Calculated properties

At the r2SCAN ΔSCF level, a complex of platinum at a substitutional site and a sodium interstitial (Pt(Si)–Na(i)) in diamond cubic silicon (charge -1, atom: Na with 9 Si at 2.51 to 2.85 Å and 1 Pt at 2.67 Å, part of the defect) (remark: such values missed their lab check, which had only other elements; the ground state's spin is unsure; one k-point can split like atoms by about 0.3 eV) shows a Na 1s core-level binding energy shift relative to interstitial Na in charge state +1 of -0.86 eV, an initial-state contribution to the Na 1s core-level shift relative to interstitial Na in charge state +1 of -0.85 eV and a final-state contribution to the Na 1s core-level shift relative to interstitial Na in charge state +1 of -0.01 eV.

At the PBEsol ΔSCF on r2SCAN geometries level, a complex of substitutional chlorine on the tellurium site and substitutional sodium on the cadmium site (Cl(Te)–Na(Cd)) in zinc-blende cadmium telluride (charge 0, atom: Na with 1 Cl at 2.69 Å and 3 Te at 3.03 to 3.04 Å, part of the defect) (remark: such values missed their lab check, which had only other elements) shows a Na 1s XPS chemical shift vs. Na on the Cd site (q = -1) of 1.02 eV.